Computed values

We ran RPBE on Cu(100) with a quarter monolayer of O (remark: the added element's arrangement is assumed) and found that its work function is 4.9 eV.